Task: estimate the PBEsol result for CuAl2-type Zr$_{2}$Ni.
Answer: electron-phonon resistivity at room temperature along the direction of highest conductivity 66.36 μΩ cm, resistivity anisotropy ρ$_{max}$/ρ$_{min}$ 1.10, ρ$_{ph}$(77 K) from Ziman's resistivity formula 11.97 μΩ cm, phonon-limited temperature coefficient of resistivity α (300 K) 0.354 % per K, electron mean free time in the Drude model at room temperature 6.1 fs and plasma frequency (PBEsol) 3.44 eV

Q: What does r2SCAN give for Zr$_{4}$RhSi (space group Cmmm, no. 65) (spin-orbit: if heavy)?
A: The electron-phonon resistivity at room temperature along the direction of highest conductivity is 102.77 μΩ cm, the resistivity anisotropy ρ$_{max}$/ρ$_{min}$ is 3.71, the phonon-limited resistivity at 77 K from the Ziman formula (r2SCAN, including any spin-orbit correction) is 36.56 μΩ cm, the relative increase in electron-phonon resistivity with temperature at room temperature in r²SCAN (spin-orbit correction included, if any) is 0.347 % per K, the τ$_{Drude}$ (300 K, r2SCAN, SOC-corrected where applicable) is 4.5 fs and the plasma energy ħω_p calculated with r2SCAN, including any SOC shift is 2.45 eV.

Task: estimate the r2SCAN result for rocksalt LaO (space group Fm$\bar{3}$m, no. 225).
Answer: electron-phonon resistivity at room temperature along the direction of highest conductivity 32.23 μΩ cm

Q: What does r2SCAN give for Zr$_{4}$CN$_{3}$ (space group R$\bar{3}$m, no. 166)?
A: The electron-phonon resistivity at room temperature along the direction of highest conductivity is 15.68 μΩ cm.

Task: estimate the r2SCAN result for CaAg4Ga2 (space group P42/mnm).
Answer: electron-phonon resistivity at room temperature along the direction of highest conductivity 15.56 μΩ cm

Q: What does PBEsol give for Sc$_{3}$Fe$_{7}$B$_{2}$ (space group P6$_{3}$/mmc, no. 194)?
A: The electron-phonon resistivity at room temperature along the direction of highest conductivity is 27.96 μΩ cm, the mean spin polarization of the phonon-limited electrical conductivity is 57 %, the abs(mean current spin polarization), e–ph scattering only is 57 % and the maximum spin polarization of the phonon-limited current over all directions is 81 %.

Q: What does r2SCAN give for CsCl-type MgAg?
A: The electron-phonon resistivity at room temperature along the direction of highest conductivity is 3.73 μΩ cm.

Q: What does r2SCAN give for Ho$_{3}$Cu$_{4}$Sn$_{4}$ (space group C2/m, no. 12)?
A: The electron-phonon resistivity at room temperature along the direction of highest conductivity is 14.86 μΩ cm.